First-principles data

When Ca2Pd5Pt5 (space group Pmmm, #47) is calculated with r2SCAN, the interband ε2 (3 eV) is 10 and the interband ε2 (5 eV) is 4.8.